Simulation summary

## lone rhodium adatom on suspended monolayer graphene with a subnanometre pore of one missing C6 ring, its 6 rim atoms replaced by nitrogen
rev-vdW-DF2 on r²SCAN+rVV10 geometries results
remark: the same calculation in r2SCAN+rVV10 missed its lab check
maximum binding energy over all sites, relative to the free atom (positive = bound): 4.96 eV
most favourable site energy, adatom on the perfect sheet taken as zero: -3.19 eV

## reaction MoH2(cyclo[CCHCHCHCH])(Cp)* → MoH2(Cp)* + cyclo[CCHCHCHCH]* on Mo(110)
r²SCAN+rVV10//rev-vdW-DF2 results
remark: the same calculation in rev-vdW-DF2 missed its lab check
reaction barrier measured from the adsorbed reactant: 0.81 eV

## amorphous InGaZnO4 (cooled at 270 K/ps), O atom (bonded to 1 In, 1 Ga and 1 Zn; 3.12 Å from the defect) at an O vacancy holding one H (charge +1; as H on metal; the missing O was bonded to 2 In and 2 Zn; nearest metals Zn at 2.0 Å, Zn at 2.0 Å, In at 2.1 Å, Zn at 3.2 Å and Ga at 3.3 Å)
LAK on r²SCAN geometries results
remark: such values missed their lab check; a learned potential made the glass; includes a lasting rearrangement of the glass
nuclear quadrupole coupling constant C_Q of ¹⁷O: 4.41 MHz

## a-Si3N4 surface bearing 4.3 NH2 groups and 4.3 NH groups per nm², reaction N-H* + HfCl4 → N-HfCl3* + HCl at a full inhibitor layer of dichlorodimethylsilane (bound by SiMe2Cl2 + H* → SiC2H6Cl* + HCl; 2.6 per nm²), 1.16 nm² slab cell, gas phase at 10 Pa
transition-state theory on ωB97M-V//r²SCAN+rVV10 results
remark: not checked against measurements; its edge-sharing tetrahedra may be unusually reactive; one patch of a glass that a learned potential made; the slab has a lower form; with estimated vibrations
log10 of the net rate per site in s⁻¹ at 150 °C, ignoring competing reactions: -8.4
log10 of the net rate per site in s⁻¹ at 250 °C, ignoring competing reactions: -7.3
log10 of the net rate per site in s⁻¹ at 350 °C, ignoring competing reactions: -6.5

## gas-phase dissociative ionization e⁻ + RuCpMe(CO)2 → RuCp(CO)2 + CH3⁺ + 2 e⁻
B2GP-PLYP-D3(BJ)//ωB97X-D3(BJ) results
remark: not checked against measurements
reaction threshold energy from thermochemistry at 0 K: 12.20 eV

## GaN (gallium mononitride), (N_i–B_Ga) defect complex, ground-state configuration in each charge state
HSE06 hybrid DFT results
remark: not checked against measurements
Fermi level above EV at which the stable charge state changes between 0 and -1, for a hydrostatic volume change of -1.5%: 2.489 eV
Fermi level above EV at which the stable charge state changes between 0 and -1, for a hydrostatic volume change of +1.5%: 2.467 eV
Fermi level above EV at which the stable charge state changes between 0 and -1, with -2% biaxial strain in the (001) plane: 2.446 eV
Fermi level above EV at which the stable charge state changes between 0 and -1, with +2% biaxial strain in the (001) plane: 2.342 eV
(0/-1) charge transition level above the VBM at -1% strain under uniaxial stress along [100], most favorable defect orientation: 2.426 eV
(0/-1) charge transition level above the VBM at +1% strain under uniaxial stress along [100], most favorable defect orientation: 2.437 eV

## OH-terminated amorphous Al2O3 (7.2 OH nm⁻²), F atom (bonded to Al of the surface; accepting an H bond from O) of reacted F2 (split into 2 × F (on Al)), areal coverage of 0.90 per square nanometer
PBEsol ΔSCF on r²SCAN+rVV10 geometries results
remark: its lab check passed, but had no case like this; one small patch, and a learned potential made the glass; the surface is metastable, as it has a lower form; other products may be lower
F 1s core-electron binding energy (CEBE) from the adsorbate-free substrate's vacuum level on a scale anchored to one measured line: 691.18 eV

## gas-phase dissociative ionization e⁻ + 1,3-C4F6 → C2F3⁺ + C2F3 + 2 e⁻, parent molecule: hexafluoro-1,3-butadiene
PBE0-D3(BJ)//ωB97X-D3(BJ) results
remark: a ground state's spin is unsure
reaction threshold energy from thermochemistry at 0 K: 15.16 eV